Computed values

Compound & Symmetry & Case & Theory & Remark & Result \\
\hline
vacancy-compensated Sr-doped Hf$_{0.5}$Zr$_{0.5}$O$_{2}$ in the antipolar Pbca structure, 6.25% Sr on cation sites, 3.12% V_O on O sites & - & film constrained in plane to the (001) net of the polar phase, biaxially strained by 0%, own lowest-energy orientation, alloy modeled by one Hf$_{15}$Zr$_{15}$Sr$_{2}$O$_{62}$ SQS & HSE06 on r2SCAN+rVV10 geometries & not checked against measurements & calculated band gap (counting any defect levels) 5.46 eV \\
substitutional Sc at a site 4.1 Å below the Cu(111) surface & - & - & r2SCAN+rVV10 on rescaled rev-vdW-DF2 geometries & the same calculation in rev-vdW-DF2 missed its lab check on pure metals & substitutional formation energy E$_{form}$ (Sc supplied by solid scandium, Cu removed to solid copper) 0.00 eV \\
α-Al$_{2}$O$_{3}$(0001) chlorinated to 5.1 terminal Cl and 5.1 bridging OH per nm² & - & C atom (in C4H10AlO; bonded to 3 H and Al) of the adsorbed product of the step O-H* + AlMe2(OiPr) → O-AlMe(OiPr)* + CH4, coverage 0.73 × 10¹⁴ cm⁻² & r2SCAN on r2SCAN+rVV10 geometries & the product may have lower forms & Bader charge on C in the ground state -0.78 e; final-state partial charge on C from Bader analysis, including the charge of the core hole -1.42 e; core-hole-induced increase in the adsorbate's Bader electron count (overestimates CT) 0.15 \\
amorphous In-Ga oxide (In:Ga = 1:1) & - & H atom (of a hydroxyl; nearest O at 0.972 and 2.14 Å; its O has In at 2.12 Å (which has 6 O), In at 2.12 Å (5 O), In at 2.64 Å (6 O); H at 1.87 Å) at two interstitial H from a split H2 (charge 0; as one H on metal and a hydroxyl; the metals nearest to either H are In at 1.8 Å, Ga at 2.3 Å, In at 2.7 Å, In at 2.7 Å and In at 2.8 Å) & DFT (r2SCAN) & such values missed their lab check, which had only other elements; a learned potential made the glass & nuclear quadrupole coupling constant C_Q of ²H 0.275 MHz; EFG asymmetry parameter η 0.06 \\
amorphous HfO$_{2}$ surface with 6.7 OH groups per nm² & - & band of the bend of OH bonded to Hf and Mo (mixed with the bend of OH bonded to two Hf; one mode per cell) at the reacting site after the step O-H* + MoO2Cl2 → O-MoO2Cl* + HCl, 1.2 nm² surface cell & r2SCAN+rVV10 & such values missed their lab check in r2SCAN+rVV10; one small patch, and a learned potential made the glass; the product may have lower forms & band position (harmonic approximation) 819 cm^-1; ν̃_harm with H replaced by ²H 628 cm^-1 \\
amorphous In-Zn oxide (In:Zn = 2:1) & - & O atom (bonded to 2 In and 2 Zn at 2.07 to 2.32 Å), defect-free, quenched sample 4 & HSE06 on r2SCAN geometries & such values missed their lab check; a learned potential made the glass & ¹⁷O C_Q -2.41 MHz \\
OH–Si(111) with one OH on every atop site & - & band of the O-H stretch of OH bonded to Si (5 modes per cell) at the reacting site before the step O-H* + SiMe3(NMe2) → O-SiMe3* + HNMe2, 1.2 nm² surface cell & r2SCAN+rVV10 & not checked against measurements; an idealized termination & out-of-plane IR intensity per cell 79 km/mol \\
gaseous Rh(OH) & - & name: hydroxorhodium & binary-encounter-Bethe (BEB) theory on Hartree-Fock orbitals with an ωB97M-V threshold & not checked against measurements & ionization rate constant K$_{iz}$ for Maxwellian electrons at T$_{e}$ = 2 eV 3e-16 m³/s \\
HfO$_{2}$:(Y,Ta) in the polar Pca2₁ phase, on 6.25% and 6.25% of cation sites respectively & - & uniform switching through the tetragonal structure, (001) film, ε$_{biax}$ = 0%, one quasirandom Hf$_{28}$Y$_{2}$Ta$_{2}$O$_{64}$ cell & r2SCAN+rVV10 & - & volume per cation site (TS) 33.35 Å³; calculated band gap (at the transition state) 4.42 eV \\
wurtzite GaN & P63mc & O on N's site next to a vacancy of N, charge +1, spin 1/2, about Cs symmetry, nucleus: N with 4 Ga at 1.93 to 1.97 Å, 3.61 Å from the atom with the most spin, mean of 2 alike & r2SCAN on HSE06 geometries & - & ¹⁴N nuclear quadrupole coupling constant -0.45 MHz; spin density integrated over the atom's Voronoi cell 0.025 electrons \\
gaseous CoCp(chd) & - & name: (1,3-cyclohexadiene)(cyclopentadienyl)cobalt & ωB97M-V//ωB97X-D3(BJ) & not checked against measurements; the double hybrid and the other functionals disagree; spin-contaminated & AEA 0.11 eV; anion vertical electron detachment energy (VEDE) 0.41 eV \\
4H-SiC(000$\bar{1}$):H (1 H per top C) & - & etch step (*Si)3CH + NF2(g) → (*Si)3C• + NHF2(g) (NF2• taking H), cell area 0.98 nm² & HSE06-D3(BJ)//r2SCAN+rVV10 & on the hexagonally stacked one of this polytype's two terraces & calculated electronic band gap of the thin slab prior to the step, with surface states included 3.52 eV; energy of the highest occupied state of the initial slab, referenced to vacuum -4.48 eV; slab conduction band minimum (CBM) including surface states, relative to vacuum, before reaction -0.96 eV; calculated electronic gap of the thin slab model at the TS geometry, counting surface states 1.20 eV; calculated E$_{g}$ (thin slab with surface states, after the step, any gaseous product desorbed) 1.83 eV; slab HOMO energy vs. vacuum after reaction, with any gas-phase product removed -4.55 eV \\